Simulation summary

At the r²SCAN+rVV10 level, Li₄HCl₃ (Pm-3m, #221) shows an orientationally averaged effective hole mass (harmonic average) of 1.614 m_0. According to mBJ, β-SrCN₂ (biaxial ε∥ = +1.6%, (0001) plane) has an orientationally averaged effective hole mass (harmonic average) of 1.075 m_0. According to DFT (LDA), GaAl₃As₄ (P-43m, #215) has an orientationally averaged effective hole mass (harmonic average) of 0.198 m_0. According to DFT-PBEsol, PbSb2O6-type CaSb₂O₆ has an orientationally averaged effective hole mass (harmonic average) of 3.243 m_0. According to DFT-PBEsol, Ga₂AlAs₂Sb (I-4m2, #119) (remark: doubtful: the gap is so narrow that the bands may be inverted) has an orientationally averaged effective hole mass (harmonic average) of 0.068 m_0. According to revTPSS, ScInN₂ (P3m1, #156) (remark: doubtful) has an orientationally averaged effective hole mass (harmonic average) of 0.541 m_0. At the DFT-PBEsol level, antifluorite Rb₂Se (remark: doubtful) shows an orientationally averaged effective hole mass (harmonic average) of 2.344 m_0. According to DFT-PBEsol, YAlN₂ (P3m1, #156) (biaxial ε∥ = +1.5%, (0001) plane) (remark: doubtful) has an orientationally averaged effective hole mass (harmonic average) of 2.456 m_0. At the DFT-PBEsol level, Cs₂AgSbCl₆ double perovskite (external pressure of 4 GPa) shows an orientationally averaged effective hole mass (harmonic average) of 0.306 m_0. According to PBE+D3(BJ), cubic BAs has an orientationally averaged effective hole mass (harmonic average) of 0.234 m_0. At the DFT-PBEsol level, ceria (CeO₂) (Fm-3m, #225) (ε_[111] = +2%, uniaxial) (remark: doubtful) shows an orientationally averaged effective hole mass (harmonic average) of 1.356 m_0. At the LDA+SOC level, half-Heusler ScNiSb (F-43m) (at 10 GPa) (remark: doubtful: the gap is so narrow that the bands may be inverted) shows an orientationally averaged effective hole mass (harmonic average) of 0.403 m_0. According to LDA (VWN), B1 SrTe (+1.6% biaxial strain parallel to (001), zero out-of-plane strain) has an orientationally averaged effective hole mass (harmonic average) of 0.330 m_0. According to optB88-vdW, MgZnO₂ (P-6m2, #187) has an orientationally averaged effective hole mass (harmonic average) of 1.034 m_0. According to DFT-r2SCAN, NaLi₂As (Fm-3m, #225) has an orientationally averaged effective hole mass (harmonic average) of 0.321 m_0, a polycrystalline shear modulus in the Voigt-Reuss-Hill approximation of 27.72 GPa, a VRH Young's modulus of 66.48 GPa, a C11 of 66.43 GPa and a C12 of 22.00 GPa. According to DFT (LDA), GaB₂N₂P (P3m1, #156) (constrained to the AlB₂N₂P lattice) has an orientationally averaged effective hole mass (harmonic average) of 0.378 m_0.